First-principles data

Sb/Al(110) (single adatom) by transition-state theory on r2SCAN+rVV10 (remark: this method missed its lab check on barriers; the prefactor is assumed, and may be tenfold off) -> rate per path of exchange with a surface atom (25 °C) 0.091 s⁻¹, rate per path of exchange with a surface atom (100 °C) 38 s⁻¹, rate per path of exchange with a surface atom (250 °C) 37000 s⁻¹, rate per path of exchange with a surface atom (400 °C) 1.7e+06 s⁻¹